Computed values

TiB<sub>2</sub> (P6/mmm), hydrogen trapped by the titanium vacancy, H coordinated by 1 B / r2SCAN / d<sub>min</sub>(H-B): 1.38 Å / H distance to the closest unrelaxed B site (occupied sites only): 1.42 Å / distance from H to the nearest Ti vacancy: 1.5 Å